At the the bands' velocities (r²SCAN, with PBEsol's spin-orbit correction) level, Ac2Cu [C2/m] shows a plasma energy in r2SCAN, with any correction for spin-orbit coupling of 2.73 eV. At the the bands' velocities (r²SCAN, with PBEsol's spin-orbit correction) level, tetragonal Sn2Rh [I4/mcm] shows a plasma energy in r2SCAN, with any correction for spin-orbit coupling of 4.88 eV. At the the bands' velocities (r²SCAN, with PBEsol's spin-orbit correction) level, trigonal Cu2PtSc3 [P-3m1] shows a plasma energy in r2SCAN, with any correction for spin-orbit coupling of 3.81 eV. According to the bands' velocities (r²SCAN, with PBEsol's spin-orbit correction), C15 CaPt2 [Fd-3m] has a plasma energy in r2SCAN, with any correction for spin-orbit coupling of 4.27 eV. At the the bands' velocities (r²SCAN, with PBEsol's spin-orbit correction) level, monoclinic SbTeSe4 [P2/m] shows a plasma energy in r2SCAN, with any correction for spin-orbit coupling of 2.41 eV. At the the bands' velocities (r²SCAN, with PBEsol's spin-orbit correction) level, WMoC2 [Pmm2] shows a plasma energy in r2SCAN, with any correction for spin-orbit coupling of 3.49 eV. According to the bands' velocities (r²SCAN, with PBEsol's spin-orbit correction), rocksalt SnP has a plasma energy in r2SCAN, with any correction for spin-orbit coupling of 8.80 eV. According to the bands' velocities (r²SCAN, with PBEsol's spin-orbit correction), monoclinic Sc4SbS2 [C2/m] (spin-orbit: if heavy) has a plasma energy in r2SCAN, with any correction for spin-orbit coupling of 2.42 eV. At the the bands' velocities (r²SCAN, with PBEsol's spin-orbit correction) level, rhombohedral ordered Hf0.25Zr0.75N [R-3m] (spin-orbit: if heavy) shows a plasma energy in r2SCAN, with any correction for spin-orbit coupling of 7.97 eV. At the the bands' velocities (r²SCAN, with PBEsol's spin-orbit correction) level, rhombohedral Hf6C [R-3] (spin-orbit: if heavy) shows a plasma energy in r2SCAN, with any correction for spin-orbit coupling of 1.71 eV. According to the bands' velocities (r²SCAN, with PBEsol's spin-orbit correction), tetragonal IrBaSi [P4/nmm] has a plasma energy in r2SCAN, with any correction for spin-orbit coupling of 2.54 eV. At the the bands' velocities (r²SCAN, with PBEsol's spin-orbit correction) level, cubic HfAs [P2_13] shows a plasma energy in r2SCAN, with any correction for spin-orbit coupling of 4.34 eV.